{"compound": "Lu2Si2O7", "space_group": "No. 92", "system": "(001)-oriented surface", "method": "r2SCAN", "surface energy [J/m2]": 1.26}
{"compound": "α-LaS2", "space_group": "P21/c", "method": "rev-vdW-DF2", "net moment [μB/atom]": 0.00}
{"compound": "CsGaS2-mC64", "space_group": "C2/c", "system": "(001) surface", "method": "r2SCAN", "ionization energy [eV]": 5.03}
{"compound": "Y2Ni2O7", "space_group": "No. 74", "method": "r2SCAN", "density [g/cm³]": 5.77, "energy above competing phases [meV/atom]": 65, "cohesive energy [eV/atom]": 5.63}